Calculated properties

## Mg4MnO5 (I4/mmm), (001) in-plane biaxial strain of +2%
PBEsol results
out-of-plane strain normal to (001): -1.448 %